{"formula": "Sn7HfMg7GeF48", "sg": "#1", "xc": "DFT-r2SCAN", "volume per atom [Å³/atom]": 13.8}
{"formula": "Ta5Se2(001) slab", "sg": "#139", "xc": "r²SCAN+rVV10", "WF [eV]": 3.89}
{"formula": "AgIn3P2Te2", "sg": "P-4m2", "xc": "r²SCAN+rVV10", "volumetric mass density [g/cm³]": 5.47, "E_hull (compound itself excluded from the hull) [meV/atom]": 25, "E_coh [eV/atom]": 3.22}
{"formula": "NiZr3N(023) slab", "sg": "#63", "case": "no spin", "xc": "DFT-r2SCAN", "E_surf [J/m^2]": 2.12}
{"formula": "Hf4Lu2BaS12", "sg": "#63", "xc": "DFT-r2SCAN", "ε∞ (r2SCAN)": 5.94}
{"formula": "inverse perovskite AuRb3O", "xc": "DFT-r2SCAN", "shear modulus [GPa]": 10, "E [GPa]": 26}
{"formula": "NiSeO4", "sg": "#63", "xc": "r²SCAN+U+rVV10", "calculated Eg (direct) [eV]": 3.60, "calculated band gap including spin-orbit coupling [eV]": 3.22}
{"formula": "HfSc2MgTe6", "sg": "#43", "xc": "r²SCAN+rVV10", "shear modulus [GPa]": 26, "E [GPa]": 64}
{"formula": "Hg4Ti5", "sg": "#139", "xc": "DFT-r2SCAN", "remark": "with spin-orbit coupling", "E_hull (compound itself excluded from the hull) [meV/atom]": 63}
{"formula": "Ga2Mo(010) slab", "sg": "#63", "xc": "RPBE", "energy of hydrogen adsorption with the revised Perdew–Burke–Ernzerhof (RPBE) functional [eV]": -0.14}
{"formula": "MgCu4Ca3N4", "sg": "#115", "xc": "DFT-r2SCAN", "volumetric mass density [g/cm³]": 4.39, "E_coh [eV/atom]": 4.15}
{"formula": "Gd15TiO24", "sg": "C2", "xc": "DFT-HSE06", "calculated energy band gap [eV]": 2.33}
{"formula": "Ni2Mg3", "sg": "#65", "xc": "DFT-r2SCAN", "volumetric mass density [g/cm³]": 3.92, "E_hull (compound itself excluded from the hull) [meV/atom]": 112, "E_coh [eV/atom]": 2.91, "electronic density of states at the Fermi level N(EF) [per eV per atom]": 0.52}
{"formula": "KDySe2", "sg": "R-3m", "xc": "DFT-HSE06", "remark": "4f moments left out", "magnetic moment per atom [Bohr magnetons per atom]": 0.00}
{"formula": "Ti2Pb2K2O7", "sg": "#147", "xc": "DD-r²SCANH with spin-orbit coupling", "bandgap difference (lowest direct − fundamental, DD-r2SCANH) [eV]": 0.16}
{"formula": "MgHfS2", "sg": "P63/mmc", "case": "(0001) surface", "xc": "DFT-r2SCAN", "E_surf [J/m^2]": 1.14}
{"formula": "GaLaTe2", "sg": "#11", "xc": "r²SCANh", "calculated energy band gap [eV]": 1.66}
{"formula": "Tl2Hf5N4", "sg": "R-3m", "xc": "DFT-r2SCAN", "volume per atom [Å³/atom]": 15.0}
{"formula": "Be2MnP2", "sg": "#58", "xc": "DFT-r2SCAN", "volume per atom [Å³/atom]": 13.5}
{"formula": "Hg3TeSe2", "sg": "#9", "xc": "r²SCAN+rVV10", "volumetric mass density [g/cm³]": 7.97, "E_hull (compound itself excluded from the hull) [meV/atom]": 21, "E_coh [eV/atom]": 1.89, "electronic density of states at the Fermi level N(EF) [per eV per atom]": 0.01}
{"formula": "HfZrTiSi4SbSe", "sg": "Pmm2", "case": "(001) surface", "xc": "DFT-r2SCAN", "E_surf [J/m^2]": 0.14}
{"formula": "Ag2K4Se", "sg": "#122", "case": "neutral vacancy on the silver sublattice (V(Ag)), Ag-rich", "xc": "r²SCAN+rVV10", "E_f [eV]": -0.36}
{"formula": "Au8GeAs15", "sg": "P1", "case": "(100) surface, slab: large", "xc": "BEEF-vdW, on RPBE's structures", "COOH adsorption energy (BEEF-vdW) [eV]": 0.12, "HCOO adsorption energy (BEEF-vdW) [eV]": -0.34, "BEEF-vdW adsorption energy difference (COOH minus HCOO) [eV]": 0.46}
{"formula": "Zr4U3P8", "sg": "#166", "xc": "DFT-r2SCAN", "shear modulus [GPa]": 64, "E [GPa]": 157}